{"compound": "RbAgC₂", "space_group": "P4/mmm", "method": "DFT-HSE06", "energy of formation [eV per atom]": 0.3}
{"compound": "Zn₂Al₇", "space_group": "P3̄1m", "method": "PET-OMat-S (machine-learned potential)", "energy of formation [eV per atom]": 0.0}
{"compound": "Fr2CuCl5", "space_group": "P4/mmm", "method": "DFT-HSE06", "transverse speed of sound in a polycrystal [km/s]": 1.237, "elastic Debye temperature [K]": 124.4}
{"compound": "MgCd₄S₂Se₃", "space_group": "R3m", "method": "PET-OMAD-S+D3(BJ) (machine-learned potential)", "volume [Å³ per atom]": 26}
{"compound": "AgBi3O6", "space_group": "P2/m", "method": "PBEsol+U", "remark": "doubtful", "hole mass (harmonic mean over directions) [m_e]": 2.766}
{"compound": "Ba₂Cu", "space_group": "I4/mmm", "method": "DFT-HSE06", "calculated band gap [eV]": 0.0}
{"compound": "Al₅P₂AsSb₂", "space_group": "R3m", "method": "DFT-PBEsol", "mean electron mass [electron masses]": 0.35}
{"compound": "InAl3SbAs3", "space_group": "P3m1", "method": "r2SCAN+SOC", "volume [Å³ per atom]": 26}
{"compound": "W₂MnCr₃", "space_group": "Amm2", "method": "DFT-HSE06", "density of states within about 0.2 eV of the Fermi level [states/eV per atom]": 0.554}
{"compound": "AlIn₃P₃As", "space_group": "Pm", "method": "r2SCAN+rVV10", "calculated smallest direct gap [eV]": 1.265}
{"compound": "double perovskite Ba₂CdWO₆", "space_group": "Fm3̄m", "method": "HSE06+BSE", "binding energy of the lowest direct exciton [eV]": 1.014, "energy of the lowest bright exciton [eV]": 4.118, "refractive index at 589 nm with excitons": 2.256}
{"compound": "NbTi₃N₄", "space_group": "Pmmm", "system": "at the lattice parameters of HfTi₃N₄", "method": "PBEsol+SOC", "density of states within about 0.2 eV of the Fermi level [states/eV per atom]": 0.429}